DFT results

| formula | space group | case | theory | D(E) averaged from about 0.2 eV below to about 0.2 eV above EF [states/eV per atom] |
|---|---|---|---|---|
| RuIrSi4(11-20) surface | R-3m | film thickness 8.0 Å | DFT-LDA | 0.611 |